Simulation summary

ZrW₂S₅Se [Cm, no. 8], +2.25% equibiaxial strain in (001), other strain components zero | rVV10 | energy relative to the unstrained structure 7.897 meV/atom | mean in-plane normal stress in the tension-positive convention 2.527 GPa
Ga₃P₂As [P3m1, no. 156], +3% equibiaxial strain in (0001), other strain components zero | r2SCAN | energy relative to the unstrained structure 22.44 meV/atom | mean in-plane normal stress in the tension-positive convention 5.461 GPa
ordered MgS₀.₂Se₀.₈ [I4/mmm, no. 139], biaxially strained by -0.75% in the (001) plane | PET-OMat-S (machine-learned potential) | energy relative to the unstrained structure 0.969 meV/atom | mean in-plane normal stress in the tension-positive convention -1.035 GPa
Ba₆SrCa₂Zn₃ [Cmm2, no. 35], biaxially strained by -1.5% in the (001) plane | PET-MAD-S 1.6 (machine-learned potential) | energy relative to the unstrained structure 1.908 meV/atom | mean in-plane normal stress in the tension-positive convention -0.491 GPa
In2GaAlSb3As [P1], -2% biaxial strain in the (001) plane | LDA | energy relative to the unstrained structure 6.166 meV/atom | mean in-plane normal stress in the tension-positive convention -1.736 GPa
YScAu₂Ge₂ [P3m1, no. 156], biaxially strained by -0.8% in the (0001) plane | r2SCAN | energy relative to the unstrained structure 1.999 meV/atom | mean in-plane normal stress in the tension-positive convention -2.029 GPa
CsPbInCl₆ [P312, no. 149], uniaxial strain ε = -1.6% along [112̄0] | r²SCAN+rVV10 | energy relative to the unstrained structure 0.092 meV/atom | uniaxial stress (tension positive) -0.060 GPa
In6NP4As [R3], +2% biaxial strain in the (0001) plane, other dimensions held | r2SCAN | energy relative to the unstrained structure 9.995 meV/atom | mean in-plane normal stress in the tension-positive convention 3.142 GPa
AlB₂N₃ [P6₃mc, no. 186], -1.5% equibiaxial strain in (0001), other strain components zero | PET-OMat-S (machine-learned potential) | energy relative to the unstrained structure 7.582 meV/atom | mean in-plane normal stress in the tension-positive convention -11.15 GPa
In₄Al₃P₆Sb [Cm, no. 8], +4.5% shear, axes [001] and [010] | PET-OMAD-S (machine-learned potential) | energy relative to the unstrained structure 5.841 meV/atom | tangential stress 1.726 GPa
CuGaSeTe [I2₁2₁2₁, no. 24], +2.4% equibiaxial strain in (100), other strain components zero | PET-OMat-S+D3(BJ) (machine-learned potential) | energy relative to the unstrained structure 10.66 meV/atom | mean in-plane normal stress in the tension-positive convention 2.776 GPa
BeSe (beryllium selenide) [P4₂/mnm, no. 136], uniaxial strain ε = +2% along [001] | r2SCAN | energy relative to the unstrained structure 2.978 meV/atom | uniaxial stress (tension positive) 2.643 GPa
ordered Mg₀.₇₅Hg₀.₂₅S [P4̄3m, no. 215], biaxially strained by +3% in the (110) plane | MACE-MPA-0 (machine-learned potential) | energy relative to the unstrained structure 12.21 meV/atom | mean in-plane normal stress in the tension-positive convention 2.691 GPa
2H-zinc sulphide, +3% shear, axes [0001] and [112̄0] | WC | energy relative to the unstrained structure 1.413 meV/atom | tangential stress 0.802 GPa
Sn₂PtS₃Se₃ [P3m1, no. 156], uniaxial strain ε = -1.2% along [0001] | rVV10 | energy relative to the unstrained structure 0.262 meV/atom | uniaxial stress (tension positive) -0.297 GPa
tetragonal strontium hafnate, biaxially strained by +1% in the (001) plane | optB88-vdW | energy relative to the unstrained structure 2.351 meV/atom | mean in-plane normal stress in the tension-positive convention 2.993 GPa
Mg₂La₂Pd [I4/mmm, no. 139], biaxially strained by +3% in the (001) plane | vdW-DF-C09 | energy relative to the unstrained structure 7.332 meV/atom | mean in-plane normal stress in the tension-positive convention 1.318 GPa
CdHg₅S₂Se₄ [P1, no. 1], biaxially strained by +0.5% in the (001) plane | PET-MAD-S 1.6 (machine-learned potential) | energy relative to the unstrained structure 0.406 meV/atom | mean in-plane normal stress in the tension-positive convention 0.397 GPa
AtCl₃ [Cmc2₁, no. 36], +3.6% shear, axes [100] and [001] | rVV10 (remark: doubtful: it relaxed to a cell whose proportions differ from the given one's by over 8%) | energy relative to the unstrained structure 0.572 meV/atom | tangential stress 0.165 GPa
ordered Sc₀.₂In₀.₆Ga₀.₂N [R3m, no. 160], biaxially strained by -2.25% in the (0001) plane | PET-MAD-S 1.6+D3(BJ) (machine-learned potential) | energy relative to the unstrained structure 13.82 meV/atom | mean in-plane normal stress in the tension-positive convention -7.054 GPa
2H-CuAlO2 [P63/mmc], +1.6% biaxial strain in the (10-10) plane | r2SCAN | energy relative to the unstrained structure 7.603 meV/atom | mean in-plane normal stress in the tension-positive convention 7.460 GPa
Sr₂AsBr [R3̄m, no. 166], biaxially strained by +1.2% in the (0001) plane | PBEsol | energy relative to the unstrained structure 1.807 meV/atom | mean in-plane normal stress in the tension-positive convention 0.746 GPa
Cu2ZnSnSe4 [I-42m], -2.4% uniaxial strain along [110] | GAM | energy relative to the unstrained structure 3.088 meV/atom | uniaxial stress (tension positive) -1.558 GPa
GaAl₂N₃ [I4̄m2, no. 119], uniaxial strain ε = +1.6% along [100] | r2SCAN | energy relative to the unstrained structure 2.635 meV/atom | uniaxial stress (tension positive) 5.007 GPa
Al5As2P3 [R3m], +0.75% biaxial strain in the (0001) plane | r²SCAN+D4 | energy relative to the unstrained structure 1.418 meV/atom | mean in-plane normal stress in the tension-positive convention 1.408 GPa
K₂HOCl [P2₁/m, no. 11], uniaxial strain ε = +1% along [001] | PBEsol+D3 | energy relative to the unstrained structure 0.212 meV/atom | uniaxial stress (tension positive) 0.341 GPa
VPd₃ [Pm3̄m, no. 221], +2.4% equibiaxial strain in (111), other strain components zero | SevenNet-0 (machine-learned potential) (remark: not the ground state) | energy relative to the unstrained structure 18.48 meV/atom | mean in-plane normal stress in the tension-positive convention 7.835 GPa
HgTe (mercuric telluride) [F4̄3m, no. 216], biaxially strained by +0.5% in the (110) plane | r2SCAN | energy relative to the unstrained structure 0.325 meV/atom | mean in-plane normal stress in the tension-positive convention 0.305 GPa
PbSi5 [C2/m], +2.4% biaxial strain in the (001) plane, other dimensions held | LDA | energy relative to the unstrained structure 14.36 meV/atom | mean in-plane normal stress in the tension-positive convention 4.066 GPa
GeSb₄Se₇ [P3̄m1, no. 164], +1.5% shear, axes [11̄00] and [0001] | rVV10 | energy relative to the unstrained structure 0.549 meV/atom | tangential stress 0.433 GPa
InGaS₂Se [Cmc2₁, no. 36], uniaxial strain ε = -0.75% along [010] | r²SCAN+rVV10 | energy relative to the unstrained structure 0.145 meV/atom | uniaxial stress (tension positive) -0.272 GPa
η-AuSn₄ [Ccce, no. 68], uniaxial strain ε = -3% along [100] | MACE-MPA-0 (machine-learned potential) | energy relative to the unstrained structure 2.777 meV/atom | uniaxial stress (tension positive) -1.124 GPa